DFT results

We ran r2SCAN on the interfacial fluorine interstitial in coincidence-matched tetragonal WSi$_{2}$(110)/3C-SiC(111) with the SiC slab terminated by Si (one solute atom per 0.71 nm², matched at 4:9 surface cells, rotated by 0.2°, SiC strained by -1.7% and -2.5%) (remark: not checked against measurements; an idealized interface, with no sites tried inside the SiC) and found that its free-surface segregation energy from an interstitial site in bulk WSi$_{2}$ (negative if bound), solute on the WSi$_{2}$ fracture surface is -7.10 eV.